formula, space group, method, net magnetization [Bohr magnetons per atom]
K7PbPdTa7O24, R3m, r2SCANh, 0.00
AlTaO4, P42/n, r2SCAN meta-GGA, 0.00